First-principles data

r²SCAN run on Fe₁₆U₆Si₇C (No. 225) finished: magnetic moment = 0.73 Bohr magnetons per atom
r2SCAN+rVV10 run on AuHgTl₂Cl₆ (No. 12) finished: magnetic moment = 0.00 Bohr magnetons per atom
r²SCAN run on Na₃Yb₂B₃O₉ (No. 38) finished: magnetic moment = 0.00 Bohr magnetons per atom
r²SCAN run on Ti₂Y₂GeSi (No. 99) finished: magnetic moment = 0.00 Bohr magnetons per atom
r2SCAN+U run on Cu3MgO4 (Pmm2) finished: magnetic moment = 0.00 Bohr magnetons per atom
r²SCAN run on Pd₂NiMg (No. 123) finished: magnetic moment = 0.00 Bohr magnetons per atom
r²SCAN run on AgCaBaF₇ (No. 14) finished: magnetic moment = 0.00 Bohr magnetons per atom
r2SCAN+rVV10 run on C₃₂H₂₈N₆NiO₄ (No. 2) finished: magnetic moment = 0.03 Bohr magnetons per atom